Calculations on Hf1 Mn4 P2 (P42/mnm, no. 136) with r²SCAN yield an elastic tensor component C33 of 446.3 GPa, an elastic tensor component C44 of 143.6 GPa, a Hill-averaged Poisson ratio of 0.309, a longitudinal wave speed cL in a polycrystal of 6.701 km s⁻¹, an isotropic aggregate VS of 3.521 km s⁻¹ and a ΘD (elastic) of 513.2 K.
With HSE, we obtain for the (001) surface of Ir2 Mo1 (I41/amd, no. 141) (film thickness 17.3 Å) (remark: doubtful: it includes the strain energy of another functional's geometry) a surface formation energy of 3.71 J/m².
With BEEF-vdW, we obtain for Al1 Co4 Ga1 Ti2 (P4/mmm, no. 123) an electronic DOS in a window of about ±0.4 eV centered on the Fermi energy of 0.513 states/eV per atom, a degree of spin polarisation around EF of 56.89 % and a maximum atom-resolved spin moment of 0.615 μ_B.
Calculations on the (11-20) surface of C1 Y3 (R-3m, no. 166) (film thickness 8.9 Å) with optB88-vdW (remark: doubtful: it includes the strain energy of another functional's geometry) yield a surface formation energy of 1.27 J/m².
With r²SCAN, we obtain for ZrIrAs (P31m) an electronic DOS in a window of about ±0.4 eV centered on the Fermi energy of 0.557 states/eV per atom.
With r²SCAN, we obtain for substitutional Zr on the Pt site in Cu3Au-type CrPt3 (substitution level 1/24) an electronic DOS in a window of about ±0.4 eV centered on the Fermi energy of 0.981 states/eV per atom, a degree of spin polarisation around EF of 51.99 % and a maximum atom-resolved spin moment of 3.284 μ_B.
Calculations on the (110) surface of Sr2Ca (I4/mmm) (11.6 Å film) with HSE (remark: doubtful: it includes the strain energy of another functional's geometry) yield a surface formation energy of 0.36 J/m².
Calculations on diindium trioxide (C2/m, no. 12) with DFT-LDA yield a calculated band gap of 0.72 eV. In experiments on In2O3 (bixbyite, Ia-3), the band gap is 2.7 eV (indirect, from optical absorption, approximate).
Calculations on a neutral P-on-As antisite (site 2 of 2) in In3PAsSb (Pm) (24-atom cell, from the pure elements) with OFR2 (remark: doubtful: it includes the strain energy of another functional's geometry) yield a formation energy E_f of 0.13 eV.
With WC, we obtain for substitutional Hf on the Ru site in L12 NbRu3 (substitution level 1/24) an electronic DOS in a window of about ±0.4 eV centered on the Fermi energy of 1.078 states/eV per atom.
With HSE, we obtain for the (110) surface of Co1 Fe4 Zr5 (P4/mmm, no. 123) (film thickness 8.8 Å) a net magnetization of 0.69 μB/atom.
With PET-OMat-S (machine-learned potential), we obtain for Ag1 As2 Pd1 Sr1 (P4/nmm, no. 129) a wavenumber of the lowest-lying optical phonon at the Brillouin zone centre (negative if imaginary) of 50.08 cm-1.